Within RPBE//rev-vdW-DF2, the reaction AlF2I* → AlF2* + I* on Al-terminated Al3Ta(110) is found to have a reaction barrier measured from the adsorbed reactant of 0.53 eV and an apparent activation energy relative to the gas-phase reactant of -1.22 eV.

CCC* → C2* + C* on Mo(110) was studied in r2SCAN+rVV10//rev-vdW-DF2 (remark: the same calculation in rev-vdW-DF2 missed its lab check), where its reaction barrier measured from the adsorbed reactant equals 0.92 eV.

the decomposition of surface-bound C2H2 to surface-bound CHC and hydrogen adatom on Ru(10-15) was studied in r2SCAN+rVV10//rev-vdW-DF2 (remark: the same calculation in rev-vdW-DF2 missed its lab check), where its reaction barrier measured from the adsorbed reactant equals 0.14 eV and its apparent activation energy relative to the gas-phase reactant equals -3.50 eV.

CH2NH2(ads) → CHNH2(ads) + H(ads) on CoSi2(110) with mixed Co/Si termination was studied in RPBE//rev-vdW-DF2, where its reaction barrier measured from the adsorbed reactant equals 1.21 eV.

Within optB88-vdW//rev-vdW-DF2, the reaction Ti(CH3CH(CH3)O)2(NH)* → Ti(CH3CH(CH3)O)2* + NH* on N/Ti-terminated TiN(100) (remark: the same calculation in rev-vdW-DF2 missed its lab check) is found to have a reaction barrier measured from the adsorbed reactant of 2.33 eV.

the reaction Rh(MeCp)(chd)* → Rh(MeCp)* + chd* on Rh(111) (chd: 1,3-cyclohexadiene) was studied in optB88-vdW//rev-vdW-DF2 (remark: the same calculation in rev-vdW-DF2 missed its lab check; the saddle is mainly another motion than the bond's breaking), where its reaction barrier measured from the adsorbed reactant equals 0.94 eV and its apparent activation energy relative to the gas-phase reactant equals -0.43 eV.

the reaction NbCp2* → Nb(Cp)* + (Cp)* on Si-terminated NbSi2(10-12) was studied in optB88-vdW//rev-vdW-DF2 (remark: the same calculation in rev-vdW-DF2 missed its lab check), where its reaction barrier measured from the adsorbed reactant equals 0.14 eV.

cyclo[CCCH2CH2CH(O)CHCH2CH2]* → cyclo[CCCH2CH2CCH(O)CH2CH2]* + H* on Ir(211) was studied in optB88-vdW//rev-vdW-DF2 (remark: the same calculation in rev-vdW-DF2 missed its lab check), where its reaction barrier measured from the adsorbed reactant equals 0.99 eV.

CCCC* → 2 C2* on the Ru/Si-terminated (110) surface of CsCl-type RuSi was studied in RPBE//rev-vdW-DF2 (remark: the surface itself rearranges), where its reaction barrier measured from the adsorbed reactant equals 1.10 eV.

the reaction Ti(CH3)2Cp2* → Ti(cyclo[CCHCHCHCH])(CH3)2(Cp)* + H* on Si-terminated C49-TiSi2(021) (axes a < c < b) was studied in rev-vdW-DF2 (remark: this method missed its lab check; the barrier may be far too high, as the path may not begin at the reactant's lowest pose), where its reaction barrier measured from the adsorbed reactant equals 1.48 eV and its apparent activation energy relative to the gas-phase reactant equals 0.22 eV.

Within optB88-vdW//rev-vdW-DF2, the reaction SiBr3* → SiBr2* + Br* on Si-terminated TiSi(210) (axes b < c < a) (remark: the same calculation in rev-vdW-DF2 missed its lab check) is found to have a reaction barrier measured from the adsorbed reactant of 0.06 eV.

*CHNH decomposition to *CH + *NH over the Si-terminated (021) facet of ZrSi2 (lattice constants c < a < b) was studied in RPBE//rev-vdW-DF2, where its reaction barrier measured from the adsorbed reactant equals 0.96 eV.

the reaction Ti(C6H6)* → Ti* + C6H6* on Al-terminated γ-TiAl(110) was studied in rev-vdW-DF2 (remark: this method missed its lab check), where its reaction barrier measured from the adsorbed reactant equals 2.39 eV.

Within rev-vdW-DF2, the reaction Al(CH3)F* → AlF* + CH3* on Al-terminated RuAl(100) (remark: this method missed its lab check) is found to have a reaction barrier measured from the adsorbed reactant of 0.60 eV.

Within RPBE//rev-vdW-DF2, CH2CNC(a) → CH2C(a) + CN(a) on the nickel (111) surface is found to have a reaction barrier measured from the adsorbed reactant of 0.40 eV.

CH3OH(ads) → CH3O(ads) + H(ads) on CoAl(110) with mixed Al/Co termination was studied in r2SCAN+rVV10//rev-vdW-DF2 (remark: the same calculation in rev-vdW-DF2 missed its lab check; the slab's lower magnetic state isn't used), where its reaction barrier measured from the adsorbed reactant equals 0.38 eV and its apparent activation energy relative to the gas-phase reactant equals -0.27 eV.